Calculated properties

a-MoO3 vs. a-SiO2 substrate pair (the former modeling Mo native oxide with 4.1 OH/nm², the latter with 4.1 OH/nm²), initial uptake of tricarbonyl(trimethylenemethane)ruthenium after the inhibitor 3-hexyne (100 Pa; a layer with a one-molecule gap in each cell wherever it stays), precursor at 10 Pa by transition-state theory on rev-vdW-DF2//r²SCAN+rVV10 (no better than guessing on published processes) (remark: this method missed its lab check on sticking probabilities; first steps on ideal surfaces, not a film's selectivity; one patch of a glass that a learned potential made; the reference surface relaxed to a lower form; the slab has a lower form; this approach missed its lab check on selectivity; uptake on oxidised Mo is rough) → log10 of the uptake rate on oxidised Mo over that on SiO2 (150 °C) 1.9